Computed values

Task: estimate the r2SCAN (Freysoldt) result for fourfold vacancy beside Sr in polar HfO2 at Δμ(O) = −2 eV.
Answer: depth of the first electron 1.63 eV, relaxation energy of the first electron 1.09 eV, correlation energy U 0.480 eV and binding energy 1.82 eV